Calculated properties

formula & space group & case & functional & remark & result \\
\hline
reaction Al(Me-amd)* → Al* + Me-amd* on Al/Sc-terminated Al3Sc(111) & - & Me-amd: N,N'-dimethylacetamidinate & RPBE//rev-vdW-DF2 & this method puts whole depositions too far uphill & reaction energy E_rxn, non-interacting separate adsorbates 0.60 eV \\
the gas-phase ion-pair formation e⁻ + Ga(allyl)Me2 → GaMe2⁺ + allyl⁻ + e⁻ & - & - & PBE0-D3(BJ)//ωB97X-D3(BJ) & not checked against measurements & Eth (thermochemical, 0 K) 7.95 eV \\
gas-phase protolysis Ir(acac)(CO)2 + HN(CH3)2 → Ir(N(CH3)2)(CO)2 + Hacac & - & Hacac: acetylacetone (enol), acac: acetylacetonate & ωB97X-D3(BJ) & - & entropy of reaction at 298 K and 1 bar 21.9 J/(mol K); ZPE contribution to the enthalpy of reaction -3.2 kJ mol⁻¹ \\
a-SiO2 with an OH site density of 4.1 sites/nm² & - & bis(cyclopentadienyl)dihydridomolybdenum adsorbed on a full inhibitor layer of (dimethylamino)trimethylsilane (bound by SiMe3(NMe2) + H* → SiC3H9* + C2H7N; 2.8 per nm²), surface cell area 1.45 nm², p = 10 Pa & transition-state theory on ωB97M-V//r2SCAN+rVV10 & not checked against measurements; one patch of a glass that a learned potential made; the slab has a lower form; with estimated vibrations & common logarithm of the fraction of sites occupied by the intact molecule at equilibrium at 250 °C, disregarding reactions -7.0 \\
SrNi3Ge2 & P63/mmc & - & r2SCAN+SOC + Boltzmann transport & the same calculation in r2SCAN missed its lab check & electron mean free path in the a direction at 295 K, as the ρλ product over the electron-phonon resistivity 10.7 nm; c-axis electron mean free path at 295 K, ρλ/ρph 5.95 nm; current-weighted average electronic mean free path in the a direction at 295 K 11.1 nm; electron mean free path along [001], weighted by contribution to the current, at 295 K 8.24 nm \\
gaseous GeMeI⁺ & - & doublet, cation of: iodo(methyl)germanium & ωB97X-D3(BJ) & - & Ge–C interatomic distance 1.954 Å; Ge–I interatomic distance 2.396 Å; C–Ge–I angle 118 ° \\
TiN & Fm-3m & free-standing 0.64 nm thick (100) film, 3 atomic layers, with 5.6 N atoms/nm² adsorbed in an ordered layer on the top face, 300 K, current along [001] & RPBE on rescaled r2SCAN geometries & not checked against measurements & G_ball/W (ΔEF = -0.2 eV) 5.62 G₀/nm; G_ball/W (ΔEF = -0.1 eV) 6.59 G₀/nm; G_ball/W (ΔEF = +0.1 eV) 6.80 G₀/nm; G_ball/W (ΔEF = +0.2 eV) 7.65 G₀/nm \\
gas-phase DEA channel SbO2(OH) + e⁻ → SbO2 + OH⁻ & - & - & PBE0-D3(BJ)//ωB97X-D3(BJ) & not checked against measurements & Eth (thermochemical, 0 K) 1.09 eV \\
Co(tmeda)Cl2 adsorbed on Co(0001) & - & tmeda: tetramethylethylenediamine & detailed balance with unit sticking on optB88-vdW//rev-vdW-DF2 & the same calculation in rev-vdW-DF2 missed its lab check on binding energies; a bond is so stretched that an adsorbate may be little more than its pieces; some starts fell apart, so it may be short-lived & log₁₀ of the desorption rate coefficient in s⁻¹ at 200 °C -13.1; log₁₀ of the desorption rate coefficient in s⁻¹ at 300 °C -7.5; log₁₀ of the desorption rate coefficient in s⁻¹ at 400 °C -3.6 \\
reaction Ti(N(CH3)2)Cl* → TiCl* + N(CH3)2* on Al-terminated γ-TiAl(110) & - & - & r2SCAN+rVV10//rev-vdW-DF2 & this method puts whole depositions too far uphill; the energy of spin polarization is rev-vdW-DF2's; the slab's lower magnetic state isn't used & reaction energy E_rxn, non-interacting separate adsorbates 0.78 eV \\
amorphous gallium-zinc oxide (5:1 Ga:Zn) & - & Ga atom (bonded to 4 O at 1.82 to 1.85 Å), no defects, quench #2 & r2SCAN with semicore states & such values missed their lab check; a learned potential made the glass & quadrupole interaction constant C_Q of the ⁷¹Ga nucleus 12.8 MHz \\
NiCl3(H2O)3⁻ (aq) & - & octahedrally coordinated, triplet spin state & ωB97M-V/SMD//B3LYP-D4 with 12 explicit outer waters & - & intrinsic atomic orbital charge summed over the explicit outer waters -0.11 e \\
reaction Ti(CH3)2Cp2* → Ti(CH3)2(Cp)* + (Cp)* on Al-terminated Al3Ti(110) & - & - & RPBE//rev-vdW-DF2 & it probably has a faster way to split; only an estimate, as no saddle converged; the reactant is unbound in this method, so this means little & energy barrier for the surface reaction from the adsorbed initial state 2.03 eV \\
zinc-blende indium phosphide & F-43m & In-site Ta (TaIn) & r2SCAN+rVV10 with HSE06 band edges & - & highest stable defect charge state 2 e; minimum stable charge state 0.00 e \\
single interstitial Mo atom in a-Zr2Al2O7 & - & +3 charge state, average over supercells & PBEsol on r2SCAN geometries & not checked against measurements; a learned potential made the glass; an electronic state is unsure; a lower path may be missing; a saddle is unconfirmed & barrier to diffuse 10 Å from its lowest-energy site 5.23 eV \\
CH2CCH2 + O → CH2CCH + OH reaction with all species adsorbed on Ru(10-11) & - & - & r2SCAN+rVV10//rev-vdW-DF2 & not checked against measurements & reaction energy E_rxn, non-interacting separate adsorbates 0.04 eV \\